Simulation summary

- PtNiGe in No. 119, -0.75% biaxial strain in the (001) plane: SevenNet-l3i5 (machine-learned potential) strain-induced change in total energy 0.212 meV per atom, average in-plane stress (tensile positive) -0.322 GPa
- InAl3N4 in No. 6, +1.5% biaxial strain in the (001) plane: PET-OMat-S (machine-learned potential) strain-induced change in total energy 5.500 meV per atom, average in-plane stress (tensile positive) 4.873 GPa
- Sb2SSeI2 in No. 11, -1.6% uniaxial strain along [001]: PET-MAD-S 1.6+D3(BJ) (machine-learned potential) strain-induced change in total energy 0.490 meV per atom, uniaxial stress σ (positive in tension) -0.327 GPa
- In4Al2P3Sb3 in No. 8, +1.5% biaxial strain in the (001) plane: PET-OMat-S (machine-learned potential) strain-induced change in total energy 4.058 meV per atom, average in-plane stress (tensile positive) 1.469 GPa
- SnSi3S8 in No. 5, +3.6% shear strain between [010] and [001]: PET-OMat-S (machine-learned potential) strain-induced change in total energy 2.306 meV per atom, tangential stress 0.827 GPa
- InAlO3 in P63/mmc, +2% biaxial strain in the (10-10) plane, other dimensions held: DFT (LDA) strain-induced change in total energy 11.45 meV per atom, average in-plane stress (tensile positive) 8.717 GPa
- LiGaS2 in P-3m1, -3% biaxial strain in the (0001) plane: DFT-PBE strain-induced change in total energy 18.68 meV per atom, average in-plane stress (tensile positive) -6.024 GPa
- B1 scandium nitride, -1% biaxial strain in the (001) plane: SevenNet-l3i5 (machine-learned potential) strain-induced change in total energy 3.130 meV per atom, average in-plane stress (tensile positive) -4.491 GPa